At the r2SCAN level, MgP$_4$O$_8$ (space group P$\bar{1}$, triclinic) shows an optical reflectance for 589 nm light of 11.65 %, a RI at 589 nm of 2.036, a k at 589 nm of 0.029, a RI at 193 nm of 2.005 and a k at 193 nm of 0.803.
At the PBEsol level, Ru6Al4SiGe (space group C2/m) (+1% uniaxial strain along [100], other dimensions held) shows an optical reflectance for 589 nm light of 33.18 %, a RI at 589 nm of 2.825, a k at 589 nm of 1.510, a RI at 193 nm of 2.841 and a k at 193 nm of 1.650.
According to r2SCAN, TiPdGe (space group Pnma, orthorhombic) has an optical reflectance for 589 nm light of 55.07 %, a RI at 589 nm of 3.301, a k at 589 nm of 3.300, a RI at 193 nm of 1.599 and a k at 193 nm of 1.987.
According to r2SCAN, NbFeGa$_5$ (space group P4/mmm, tetragonal) (using the ZrFeGa$_5$ cell parameters) has an optical reflectance for 589 nm light of 48.68 %, a RI at 589 nm of 3.112, a k at 589 nm of 2.711, a RI at 193 nm of 1.226 and a k at 193 nm of 3.058.
According to TM, V$_2$In (space group Cmcm, orthorhombic) (remark: doubtful: the cell isn't fully relaxed) has an optical reflectance for 589 nm light of 55.71 %, a RI at 589 nm of 3.760, a k at 589 nm of 3.361, a RI at 193 nm of 1.546 and a k at 193 nm of 2.397.
At the r2SCAN level, YAsTe (space group Pnma, orthorhombic) ([001]–[100] shear strain: +3%) (remark: doubtful: the cells may differ in a second way, such as a distortion that only some of them made, so their differences needn't come from the stated change) shows an optical reflectance for 589 nm light of 40.20 %, a RI at 589 nm of 3.562, a k at 589 nm of 1.736, a RI at 193 nm of 1.407 and a k at 193 nm of 2.204.
According to r2SCAN+D3(BJ), Zr$_4$S$_2$Se$_5$Te (space group P3m1, trigonal) has an optical reflectance for 589 nm light of 38.55 %, a RI at 589 nm of 3.656, a k at 589 nm of 1.456, a RI at 193 nm of 1.714 and a k at 193 nm of 1.950.
At the r2SCAN level, Cd2Cu2PAs (space group P-6m2) (on the lattice of Ca2Cu2PAs) shows an optical reflectance for 589 nm light of 51.96 %, a RI at 589 nm of 3.296, a k at 589 nm of 2.998, a RI at 193 nm of 1.096 and a k at 193 nm of 2.056.
According to PBEsol+U, Au$_2$ZnSnS$_4$ (space group I$\bar{4}$2m, tetragonal) has an optical reflectance for 589 nm light of 25.43 %, a RI at 589 nm of 2.902, a k at 589 nm of 0.584, a RI at 193 nm of 2.195 and a k at 193 nm of 1.690.
According to PBEsol, ordered Cu$_3$Si$_{0.5}$Ge$_{0.5}$ (space group Pmm2, orthorhombic) (uniaxial [100] strain of -3%) has an optical reflectance for 589 nm light of 51.67 %, a RI at 589 nm of 3.052, a k at 589 nm of 2.974, a RI at 193 nm of 1.401 and a k at 193 nm of 2.084.
At the r2SCAN+rVV10 level, SnGeSe4 (space group C2/m) (on the lattice of SnPtSe4) shows an optical reflectance for 589 nm light of 32.30 %, a RI at 589 nm of 3.525, a k at 589 nm of 0.591, a RI at 193 nm of 1.435 and a k at 193 nm of 2.794.
At the SCAN+rVV10 level, Ni$_3$Sb$_4$ (space group C2/m, monoclinic) (pressure: 7.5 GPa) shows an optical reflectance for 589 nm light of 60.79 %, a RI at 589 nm of 2.616, a k at 589 nm of 3.689, a RI at 193 nm of 1.188 and a k at 193 nm of 2.572.
According to r2SCAN+D3(BJ), Ta$_3$SBr$_7$ (space group Cm, monoclinic) (uniaxially strained by +3% along [010], zero transverse strain) has an optical reflectance for 589 nm light of 23.68 %, a RI at 589 nm of 2.881, a k at 589 nm of 0.190, a RI at 193 nm of 2.477 and a k at 193 nm of 1.124.
According to r2SCAN, V5MoSi2 (space group P-4m2) has an optical reflectance for 589 nm light of 59.39 %, a RI at 589 nm of 4.167, a k at 589 nm of 3.787, a RI at 193 nm of 1.689 and a k at 193 nm of 2.278.
According to r2SCAN, ordered TiP$_{0.5}$Sb$_{0.5}$ (space group P6$_3$/mmc, hexagonal) (uniaxial [11$\bar{2}$0] strain of +1%) has an optical reflectance for 589 nm light of 42.80 %, a RI at 589 nm of 3.229, a k at 589 nm of 2.167, a RI at 193 nm of 1.793 and a k at 193 nm of 2.323.
According to r2SCAN, PdPt$_2$AgO$_6$ (space group Cmmm, orthorhombic) ((001) biaxial strain, ε = +0.8%) has an optical reflectance for 589 nm light of 36.01 %, a RI at 589 nm of 3.436, a k at 589 nm of 1.342, a RI at 193 nm of 1.553 and a k at 193 nm of 1.536.